Calculated properties

Crystal & Space group & System & Functional & Remark & Result \\
\hline
SnZnPAs & Pmm2 & +1% uniaxial strain along [010] & r²SCAN & without LO-TO splitting & highest zone-center phonon 317 cm-1 \\
MgB2Cl8 & P-3m1 & - & PBEsol+D3 & doubtful & hole mass (harmonic mean over directions) 2.741 m_e \\
AlSc2N3 & P-3m1 & +2.4% uniaxial strain along [0001], other dimensions held & HSE06 & - & calculated band gap 1.6 eV \\
AlInO3 & R3c & -0.5% biaxial strain in the (10-10) plane & PBE & - & lattice constant c 13.45 Å; density 6.017 g/cm³; mean distance to the nearest neighbour 1.946 Å; shortest distance from O to its first shell of neighbours 1.899 Å; longest distance from O to its first shell of neighbours 2.309 Å; strain normal to the (10-10) plane 0.332 % \\
Sb2Te3 & - & freestanding sheet, +6% biaxial strain in its plane & PBEsol & - & mean distance to the nearest neighbour 3.065 Å; height between the outermost atoms 6.892 Å; shortest distance from Sb to its first shell of neighbours 3.036 Å; longest distance from Sb to its first shell of neighbours 3.181 Å \\
Ag2Zr2CrF14 & C2 & - & r²SCAN & - & largest spin moment on one atom 2.860 μB \\
CrKH3 & Pm-3m & - & LDA & without LO-TO splitting & highest zone-center phonon 1202 cm-1 \\
InGeSbTe4 & I-4m2 & - & PBE & - & density of states within about 0.2 eV of the Fermi level 0.468 states/eV per atom \\
hcp Co & P63/mmc & -4.5% biaxial strain in the (0001) plane & MEAM (force field) & - & energy relative to the unstrained cell 61.02 meV/atom; mean in-plane stress, positive in tension -21.55 GPa \\
Cr2WTaP4 & Amm2 & at 6 GPa & LDA & - & density of states within about 0.2 eV of the Fermi level 0.434 states/eV per atom \\
CoMg2Ge2O7 & P-421m & - & PBE+U & - & lattice constant a 7.819 Å; lattice constant c 5.104 Å \\
GeZr3O8 & I4/mmm & - & r²SCAN & doubtful: the gap is so narrow that the bands may be inverted & electron effective mass 0.38 m_e \\